diamond cubic Si, Fe interstitial defect (Feᵢ), charge +1, spin 3/2, about C3v symmetry, nucleus: Si with 4 Si at 2.36 to 2.42 Å and 1 Fe at 2.70 Å, 2.7 Å from the atom with the most spin, mean of 3 alike / HSE06 (remark: the isotropic part lacks core polarization) / isotropic HFCC of ²⁹Si -6.00 MHz / ²⁹Si anisotropic HFCC A_aniso (A∥ = A_iso + 2A_aniso) -1.06 MHz